First-principles data

Formula & System & Functional & Remark & log10 of an upper bound on the fraction of collisions that lead to reaction at 100 °C in the high-pressure limit & log10 of an upper bound on the fraction of collisions that lead to reaction at 200 °C in the high-pressure limit & log10 of an upper bound on the fraction of collisions that lead to reaction at 300 °C in the high-pressure limit & log10 of an upper bound on the fraction of collisions that lead to reaction at 400 °C in the high-pressure limit \\
\hline
gas-phase ligand exchange Ir(EtCp)(cod) + AlCl3 → Ir(cod)Cl + Al(EtCp)Cl2 & cod: 1,5-cyclooctadiene & collision-limit rate theory on ωB97M-V//ωB97X-D3(BJ) & not checked against measurements; no saddle was found, and the real rate may be far lower; one step's saddle wasn't found in DFT & -21.0 & -16.2 & -13.1 & -10.9 \\
the gas-phase ligand exchange Si(OCH3)4 + AlCl3 → SiCl(OCH3)3 + Al(CH3O)Cl2 & - & collision-limit rate theory on ωB97M-V//ωB97X-D3(BJ) & not checked against measurements; no saddle was found, and the real rate may be far lower; the pair may be trapped as a complex & -2.6 & -1.8 & -1.3 & -1.0 \\
the gas-phase protolysis Sc(NH2)2Cl + NH3 → Sc(NH2)3 + HCl & - & collision-limit rate theory on ωB97M-V//ωB97X-D3(BJ) & this method missed its lab check on rates; no saddle was found, and the real rate may be far lower; the pair may be trapped as a complex & -17.5 & -13.9 & -11.5 & -9.8 \\